DFT results

crystal & system & theory & remark & result \\
\hline
additional B atom in a-TaN & one supercell, lowest-energy site, neighbors Ta 2.18, Ta 2.21, Ta 2.21, Ta 2.25, Ta 2.30, Ta 2.37 Å & DFT (r2SCAN) & a most stable site has a host atom moved to another place, and a lower one may have been missed; a learned potential made the glass & B net atomic charge (Bader partitioning) -1.64 e; approximate V̄_B per atom 7.7 Å³; Δr$_{max}$ over all host atoms (found for N) 2.96 Å \\
clean Pd(111) surface & B atom (in B2H5; bonded to 3 H and B, and to 2 Pd of the surface; one of 2 alike) of reacted B2H6 (split into B2H5 (on Pd) and H (on Pd)), θ = 0.95 nm⁻² & r²SCAN on r²SCAN+rVV10 geometries & other products may be lower & ground-state q$_{Bader}$(B) 1.32 e; final-state Bader charge of B, including the core-hole charge -0.32 e; increase in the adsorbate's Bader electron population with the core hole (an overestimate of the charge transfer) 1.02 \\
an extra B atom in amorphous WSi2 & in one cell, at the highest saddle of the easiest endless path, with nearby atoms Si 1.96, Si 2.03, W 2.16, W 2.28, W 2.50 Å away & DFT (r2SCAN) & a learned potential made the glass & B net atomic charge (Bader partitioning) -1.13 e; approximate V̄_B per atom 7.3 Å³; Δr$_{max}$ over all host atoms (found for Si) 1.11 Å \\
an extra B atom in amorphous TiSi & relaxed from the largest voids, mean over sites & DFT (r2SCAN) & a learned potential made the glass & q$_{Bader}$(B) at the energy minimum -1.94 e; V$_{Bader}$(B) at the energy minimum 13.5 Å³; magnetic moment of B at rest 0 μ_B; d$_{min}$(B–X) at rest, X = any neighbouring atom 2.02 Å \\
clean h-La$_{2}$O$_{3}$(0001) surface & B atom (in B2H6; bonded to 3 H, and to O of the surface) of reacted B2H6 (rearranged), θ = 0.83 nm⁻² & r²SCAN on r²SCAN+rVV10 geometries & other products may be lower & ground-state q$_{Bader}$(B) 1.96 e \\
bare monoclinic ZrO2(-111) & B atom (bonded to 3 F, and to O of the surface) of intact adsorbed BF3, coverage 0.75 per nm² & r²SCAN on r²SCAN+rVV10 geometries & - & ground-state q$_{Bader}$(B) 2.45 e; final-state Bader charge of B, including the core-hole charge 2.29 e; increase in the adsorbate's Bader electron population with the core hole (an overestimate of the charge transfer) 0.49 \\
Si(100)-(2×1), with one OH and one H on each dimer, and every OH on the same side of the row & B atom (bonded to 3 C, and to O of the surface) of intact adsorbed BMe3, coverage 0.85 per nm² & r²SCAN on r²SCAN+rVV10 geometries & the surface is metastable, as it has a lower form & ground-state q$_{Bader}$(B) 2.02 e; final-state Bader charge of B, including the core-hole charge 0.32 e; increase in the adsorbate's Bader electron population with the core hole (an overestimate of the charge transfer) 0.30 \\
α-cristobalite SiO2(101) with 2.4 OSiMe3 and 2.4 OH per nm² & B atom (in BH3; bonded to 3 H, and to C and Si of the surface) of reacted BH3 (turned into CH6B (with CH3 from the slab, on Si)), coverage 0.61 per nm² & r²SCAN on r²SCAN+rVV10 geometries & one of several forms of this termination; other products may be lower & ground-state q$_{Bader}$(B) 1.78 e; final-state Bader charge of B, including the core-hole charge -0.02 e; increase in the adsorbate's Bader electron population with the core hole (an overestimate of the charge transfer) 1.00 \\